Compound; System; Method; Remark; Result
unsupported (100) nanosheet comprising 8 cationic layers of t-Hf0.5Zr0.5O2 (P42/nmc); Miller indices referred to a 3.6 × 3.6 × 5.2 Å cell, alternating Hf and Zr planes, 1 O each replaced by 2 Cl per surface per 37 Å² cell; r2SCAN+rVV10; not checked against measurements; "ECoN in cation layer 1 from the surface (mean of both sides) 5.8; ECoN in cation layer 2 from the surface (mean of both sides) 6.9; ECoN in cation layer 3 from the surface (mean of both sides) 6.8; ECoN in cation layer 4 from the surface (mean of both sides) 6.8"
freestanding HfO2 membrane with (100) faces and 6 cation layers, derived from the cubic Fm-3m polymorph; surface loading of 1 H2O for every 25 Å² of each face; r2SCAN+rVV10; "not checked against measurements; the film left that phase as it relaxed, and what it became depends on the search"; "ECoN in cation layer 1 from the surface (mean of both sides) 6.1; ECoN in cation layer 2 from the surface (mean of both sides) 6.7; ECoN in cation layer 3 from the surface (mean of both sides) 6.8"
substrate-free ultrathin film of anatase-type TiO2 (parent space group I41/amd, (101) orientation, 4 cation layers); 1 O per face swapped for 2 Cl each, both faces, 2×1 cell of area 39 Å²; r2SCAN+rVV10; not checked against measurements; "ECoN in cation layer 1 from the surface (mean of both sides) 5.2; ECoN in cation layer 2 from the surface (mean of both sides) 5.8"
a free-standing (001) film of 2 cation layers cut from tetragonal (P42/nmc) ZrO2; indexed on a 3.6 × 3.6 × 5.2 Å cell, with 2 H2O taken up on each face per 26 Å² cell; r2SCAN+rVV10; "not checked against measurements; it may have no barrier to the lower form; sensitive to the arrangement of H; only metastable"; "ECN of cation layer 1 from the higher-vacuum-level face 7.4; ECN of cation layer 2 from the higher-vacuum-level face 6.9"